First-principles data

Bi3NiCo2La9 (space group P-3m1)
functional: PBEsol+DMFT
largest persistent d-electron local moment in the paramagnet: 0.057 μ_B
instantaneous d-shell moment (maximum over sites): 1.390 μ_B
m*/m_band: 1.027

CuTaTi (space group P4/nmm), C_i^0 center, 24-atom host supercell
functional: vdW-DF2
DOS within ~0.4 eV of E_F: 0.856 states/eV per atom

VMoS3Se (space group P3m1), v_Mo^0 center (next to 6 S), 36-atom host supercell
functional: HSE06+D3(BJ)
DOS within ~0.4 eV of E_F: 0.062 states/eV per atom
DOS spin polarization near E_F: 31.29 %
total spin moment m_s of the cell: 6 μ_B
maximum spin magnetic moment on a single atom: 1.123 μ_B

RhRuTaGe (space group I-4m2)
functional: BEEF-vdW
DOS within ~0.2 eV of E_F: 0.354 states/eV per atom
mean magnitude of the group velocity on the Fermi surface: 3.198 10⁵ m/s

Sn5Ge7 (space group P3), In_Ge center (next to 4 Sn), site fraction 1/21
functional: SevenNet-l3i5 (machine-learned potential)
substitution energy E_sub: 0.35 eV

Nb2VWC3 (space group R3m)
functional: r²SCAN
lattice parameter a: 3.089 Å
unit-cell edge length c: 29.52 Å

CuAg7 (space group P-1)
functional: HSE06
remark: doubtful: the k-mesh, or the interpolation on it, may be too coarse
DOS within ~0.4 eV of E_F: 0.208 states/eV per atom

Sn3CSi12 (space group Fmm2)
functional: PBEsol
heat of formation: 0.16 eV atom⁻¹

6R-CaSi2
functional: r²SCAN
lattice parameter a: 3.869 Å
unit-cell edge length c: 30.38 Å
measured: a = 3.855, c = 30.6 Å (C12)

KVCl6 (space group F-43m), (110) surface, 10.2 Å film
functional: PBEsol
γ_surf: 0.04 J m-2

NbAu2 (space group P6/mmm)
functional: BLYP
DOS within ~0.4 eV of E_F: 0.468 states/eV per atom

Au3InSnBi (space group R3), neutral In-on-Bi antisite, 24-atom cell, from the pure elements
functional: PBEsol
formation enthalpy: -0.17 eV